Simulation summary

Within DFT-PBE, ZrMgN₂ (Ima2, no. 46) (remark: doubtful) is found to have a directionally averaged hole effective mass (harmonic mean) of 1.148 m₀. Within DFT-r2SCAN, La2TiO5 (Pnma) (+2% biaxial strain in the (001) plane) is found to have a directionally averaged hole effective mass (harmonic mean) of 2.599 m₀. Within GFN1-xTB (tight binding), karrooite (Ti₂MgO₅) (Cmcm, no. 63) (-2% biaxial strain in the (100) plane) is found to have a directionally averaged hole effective mass (harmonic mean) of 0.780 m₀, an energy difference ΔE with respect to the unstrained lattice of 4.427 meV per atom and a ⟨σ∥⟩ (tension positive) of -3.649 GPa. Within DFT (LDA), ScY2AlO6 (R3) (on the lattice of ScIn2AlO6) is found to have a directionally averaged hole effective mass (harmonic mean) of 1.508 m₀. Ga₂InBN₄ (Cm, no. 8) was studied in LAK, where its directionally averaged hole effective mass (harmonic mean) equals 0.523 m₀. Ru₂Ge₃ (P4̄c2, no. 116) was studied in DFT-r2SCAN, where its directionally averaged hole effective mass (harmonic mean) equals 0.270 m₀. Cd₃Mg₂STe₄ (Cm, no. 8) (-1.6% uniaxial strain along [010]) was studied in DFT-PBE, where its directionally averaged hole effective mass (harmonic mean) equals 0.521 m₀, its energy difference ΔE with respect to the unstrained lattice equals 1.147 meV per atom and its uniaxial normal stress (compression negative) equals -0.654 GPa. Within revTPSS, MgBaOS (R3m, no. 160) is found to have a directionally averaged hole effective mass (harmonic mean) of 0.705 m₀. TaInK₄Cl₁₂ (R3̄m, no. 166) (+1.5% biaxial strain in the (0001) plane) was studied in DFT-PBEsol (remark: doubtful), where its directionally averaged hole effective mass (harmonic mean) equals 2.213 m₀. Within rev-vdW-DF2, LiOH (P4/nmm) (-1% biaxial strain in the (001) plane) is found to have a directionally averaged hole effective mass (harmonic mean) of 1.851 m₀, an energy difference ΔE with respect to the unstrained lattice of 0.687 meV per atom and a ⟨σ∥⟩ (tension positive) of -0.823 GPa. Within DFT-PBEsol, BiZrCaKO₆ (F4̄3m, no. 216) (on the lattice of KCaZrNbO6) (remark: doubtful) is found to have a directionally averaged hole effective mass (harmonic mean) of 1.292 m₀. Within DFT-PBEsol, Ir₂MgO₄ (Fd3̄m, no. 227) (remark: doubtful) is found to have a directionally averaged hole effective mass (harmonic mean) of 6.310 m₀.